## orthorhombic Al2SiO4F2 in Pnma, (100) slab, terminated by a half layer of O2F4, with 2 Al beneath, from the bulk band edges
r²SCAN results
ionization energy: 10.41 eV